Simulation summary

Within r2SCAN meta-GGA, Pt2Pd5 (space group C2/m, #12) is found to have a number of electrons in occupied 4d states per Pd atom of 9.2, a Pd 4d-band center vs. E_F (occupied states) of -2.70 eV, a number of electrons in occupied 5d states per Pt atom of 8.9 and a Pt 5d-band center vs. E_F (occupied states) of -3.09 eV. Within r2SCAN meta-GGA, ZnPt6Cr (space group P4/mmm, #123) is found to have a number of electrons in occupied 3d states per Cr atom of 4.9, a Cr 3d-band center vs. E_F (occupied states) of -2.19 eV, a number of electrons in occupied 5d states per Pt atom of 9.0, a Pt 5d-band center vs. E_F (occupied states) of -3.55 eV, a number of electrons in occupied 3d states per Zn atom of 10 and a Zn 3d-band center vs. E_F (occupied states) of -7.23 eV.